DFT results

Crystal & System & Theory & Remark & Result \\
\hline
bare W(110) & ZrCl4 adsorbed on a full inhibitor layer of butanethiol (bound by BuSH → C4H9S* + ½ H2; 6.1 per nm²), 1.48 nm² cell, gas at 10 Pa & transition-state theory on optB88-vdW//r2SCAN+rVV10 & not checked against measurements; with estimated vibrations & log10(θ) at adsorption-desorption equilibrium for the intact molecule, 250 °C, reactions ignored -8.4 \\
OH-terminated amorphous HfO2 (6.7 OH nm⁻²) & reaction Si2H6 → SiH2(SiH3)* + H*, 1.19 nm² surface unit cell, gas-phase pressure of 10 Pa & transition-state theory on rev-vdW-DF2//r2SCAN+rVV10 & this method missed its lab check on sticking probabilities; a lower path may exist; one patch of a glass that a learned potential made; other bonds change too; the saddle may be that of another motion; with estimated vibrations & log10 of the surface reaction rate constant relative to the adsorbed state, k in s⁻¹, T = 250 °C 1.8 \\
bare TiN(100) & reaction Ru(EtCp)2 → C14H17Ru* + H* (by C-H scission, on the surface's metal atoms; Ru(EtCp)2 = bis(ethylcyclopentadienyl)ruthenium) at a full inhibitor layer of benzaldehyde (bound by benzaldehyde → benzaldehyde*; 2.2 per nm²), less one molecule per cell,, 1.78 nm² cell, gas at 10 Pa & transition-state theory on rev-vdW-DF2//r2SCAN+rVV10 & not checked against measurements; a higher saddle may lie on the way; assumes that the H is carried off; its electronic state is in doubt; no saddle was found; other bonds change too; the products lie above the transition state; with estimated vibrations & log10 of the site-normalised net rate (s⁻¹) at 150 °C, parallel reactions not considered 2.7; log10 of the site-normalised net rate (s⁻¹) at 250 °C, parallel reactions not considered 2.7; log10 of the site-normalised net rate (s⁻¹) at 350 °C, parallel reactions not considered 2.2 \\
clean Ru(0001) surface & H2O adsorbed on a full inhibitor layer of 1,3-dimethylimidazol-2-ylidene (bound by IMe → C5H7N2* + ½ H2; 3.8 per nm²), 1.57 nm² surface unit cell, gas-phase pressure of 10 Pa & transition-state theory on r2SCAN+rVV10 & this method missed its lab check on layers' densities and losses; may be too slow, as its settled product isn't used & log10(θ) at adsorption-desorption equilibrium for the intact molecule, 250 °C, reactions ignored -6.4 \\
OH-terminated amorphous SiO2 (4.1 OH nm⁻²) & reaction [C7H5O2]* + MoCl5 → Cl* + [C7H5O2]MoCl4 at a full inhibitor layer of benzoic acid (bound by PhCOOH + OH* → C7H5O2* + H2O; 3.4 per nm²), simulation cell cross-section 1.45 nm² & optB88-vdW//r2SCAN+rVV10 & not checked against measurements; one patch of a glass that a learned potential made; the slab has a lower form & E_TS relative to the separated reactants 1.23 eV; activation energy from the adsorbed state 2.11 eV; reaction energy before product desorption, relative to the separated reactants -1.19 eV; reaction energy from the separated reactants to the separated products 0.04 eV \\